Computed values

Within r2SCAN meta-GGA, the fcc Cu(111)/C/fcc Cu(111) junction with 3 C atoms per nm² (stacking from bottom to top, close-packed rows parallel, leads aligned) (remark: an idealized interface) is found to have a mean net Bader charge on interlayer C of -0.61 e and a min. C-Cu interatomic distance, d_min of 2.08 Å.

the C11b MoSi2(110)/C/C11b MoSi2(110) junction with 2.8 C atoms/nm² (written bottom/top, parallel close-packed rows) was studied in r2SCAN meta-GGA (remark: an idealized interface), where its mean net Bader charge on interlayer C equals -1.84 e, its min. C-Si interatomic distance, d_min equals 1.87 Å and its min. C-Mo interatomic distance, d_min equals 2.07 Å.